Calculated properties

r²SCAN+rVV10 gives melt-quenched amorphous Si32N18H50 (density 1.859 g/cm³) (remark: a learned potential made the glass) a phonon heat capacity C_v(500 K) in the harmonic approximation of 1.36 kJ/(kg K) and a phonon heat capacity C_v(600 K) in the harmonic approximation of 1.48 kJ/(kg K). r²SCAN+rVV10 gives melt-quenched amorphous Ge33Te61Se6 (remark: a learned potential made the glass) a phonon heat capacity C_v(100 K) in the harmonic approximation of 0.184 kJ/(kg K), a phonon heat capacity C_v(150 K) in the harmonic approximation of 0.208 kJ/(kg K), a phonon heat capacity C_v(200 K) in the harmonic approximation of 0.218 kJ/(kg K), a phonon heat capacity C_v(250 K) in the harmonic approximation of 0.224 kJ/(kg K), a phonon heat capacity C_v(300 K) in the harmonic approximation of 0.227 kJ/(kg K) and a phonon heat capacity C_v(400 K) in the harmonic approximation of 0.230 kJ/(kg K). r²SCAN+rVV10 predicts that melt-quenched amorphous 58ZnO-14.8Ga2O3-23.7ZrO2-3.6In2O3 (mol%) (remark: a learned potential made the glass) has a phonon heat capacity C_v(500 K) in the harmonic approximation of 0.551 kJ/(kg K) and a phonon heat capacity C_v(600 K) in the harmonic approximation of 0.568 kJ/(kg K). r²SCAN+rVV10 predicts that amorphous Hf57La43 oxynitride with 28% N (remark: a learned potential made the glass) has a phonon heat capacity C_v(500 K) in the harmonic approximation of 0.315 kJ/(kg K) and a phonon heat capacity C_v(600 K) in the harmonic approximation of 0.323 kJ/(kg K).